| Compound | System | Theory | Remark | Result |
|---|---|---|---|---|
| Si_Sn in free-standing puckered monolayer SnS | - | HSE06 hybrid DFT | the same atoms are lower as another defect; such sites, shapes and spins missed their lab check | M$_{tot}$ (spin only, q = -2) 0.0 μ_B; nearest-neighbor Si–S distance in charge state -2 2.12 angstrom; Bader (QTAIM) charge of the Si atom, q = -2 1.69 e |
| •As≡Ga2Al dangling bond with an added H, near the Al$_2$O$_3$/GaAs(001) interface with As termination | 1.0 Å into GaAs from its As-terminated (001) underside, which forms interface 2 with Al$_2$O$_3$ | HSE06 hybrid DFT | one site in one model | spin-only total magnetic moment of the supercell, charge state 0 0.00 μ_B |